Crystal	Case	Method	Remark	Infrared intensity I⊥ (per cell, field perpendicular to the surface plane) [km/mol]
H-passivated Si(100)-2×1 surface made up of H–Si–Si–H dimers	band of the skeletal bend at N bonded to two C and Hf (mixed with the skeletal bend at Hf bonded to three N and Si; Hf-N stretch of N bonded to two C and Hf; the lower in wavenumber of 2 such; one mode per cell) at the reacting site after the step Si-H* + Hf(NEtMe)4 → Si-Hf(NEtMe)3* + HNEtMe, supercell cross-section 1.2 nm²	PBEsol	not checked against measurements; the product may have lower forms	1.3
amorphous SiO2 surface model (OH coverage = 4.1 nm⁻²)	band of the bend of OH bonded to Si (2 modes per cell) at the reacting site after the step O-H* + Si(nPr)(OMe)3 → O-Si(nPr)(OMe)2* + MeOH, supercell cross-section 1.5 nm²	rev-vdW-DF2	not checked against measurements; one small patch, and a learned potential made the glass; the product may have lower forms	42